{"compound": "MnVO4", "space_group": "#14", "system": "(001) slab, 9.8 Å film", "method": "GGA-PBE", "net moment [μB per atom]": 0.67}
{"compound": "SbAsO4", "system": "F_{O} (site 3 of 3) in a sheet, 1 in 16", "method": "r²SCAN", "remark": "doubtful", "ionization potential [eV]": 6.24}
{"compound": "SnGe", "space_group": "#166", "method": "MS2", "density of states within about 0.4 eV of the Fermi level [states/eV per atom]": 0.056}
{"compound": "TiGeSi", "space_group": "Fdd2", "system": "Zn substituting for Si, 1 in 12", "method": "GGA-PBEsol", "density of states within about 0.4 eV of the Fermi level [states/eV per atom]": 0.408}